Computed values

Zn2Mo3O8 (P63mc, hexagonal), Mo 3d core level, reference: molybdenum, in space group 229 | r2SCAN meta-GGA | binding energy below the valence band edge: 229.13 eV | ΔBE: 1.23 eV | initial-state CLS: 0.36 eV | final-state relaxation component of ΔBE: 0.87 eV
BaTe2 (I4/mcm, tetragonal), at 300 K | r²SCAN+rVV10 | frequency ω at which the normalized cumulative κ_L reaches 50%: 39 cm-1 | frequency ω at which the normalized cumulative κ_L reaches 90%: 80 cm-1
Sr6GaRu2O12 (C2/m, monoclinic) | r2SCAN meta-GGA | Sr phonon band center: 136 cm-1 | Ga phonon band center: 230 cm-1 | Ru phonon band center: 266 cm-1 | O phonon band center: 369 cm-1
gray Se, electrons | HSE06 with spin–orbit coupling | thermopower S with 1e+18 carriers/cm³ at 900 K: -576 uV/K | thermopower S with 1e+19 carriers/cm³ at 900 K: -381 uV/K | thermopower S with 1e+20 carriers/cm³ at 900 K: -214 uV/K | thermopower S with 1e+21 carriers/cm³ at 900 K: -133 uV/K
Sr3CoN3 (P63/m, hexagonal), at 300 K | r2SCAN meta-GGA | lattice heat conductivity: 5.6 W/m-K | isotopically pure lattice thermal conductivity: 5.7 W/m-K | phonon thermal conductivity for a grain size of 100 nm: 3.3 W/m-K | phononic thermal diffusivity: 3.0 mm²/s | ρc_v: 1.87 MJ/(m³ K) | anharmonic phonon linewidth as a percentage of phonon frequency (weighted by heat capacity): 1.9
Bi2NiInO6 (Pc, monoclinic) | r²SCAN+U | mean force-constant self-term for Bi: 202 N/m | mean force-constant self-term for Ni: 172 N/m | mean force-constant self-term for In: 244 N/m | mean force-constant self-term for O: 135 N/m
BiMn3(BO3)4 (C2), at 600 K | r²SCAN+U | frequency ω at which the normalized cumulative κ_L reaches 50%: 73 cm-1 | frequency ω at which the normalized cumulative κ_L reaches 90%: 400 cm-1
C2H10As2N2O4 (C2/c, monoclinic) | r²SCAN+rVV10 (remark: without LO-TO splitting) | ω_max(Γ): 3110 cm-1